First-principles data

- 4H-SiC (P63mc), started as P63mc: non-SCC DFTB (tight binding) total energy with respect to the P3m1 structure 3.39 meV/atom
- delafossite cuprous aluminate (R-3m, No. 166): AM05 total energy with respect to the P3m1 structure -470.1 meV/atom